DFT results

Q: What does DFT (PBEsol) give for Pb substituting for vanadium (Pb<sub>V</sub>) in CsCl-type RuV (substitution level 1/16)?
A: The substitutional energy is 1.9 eV.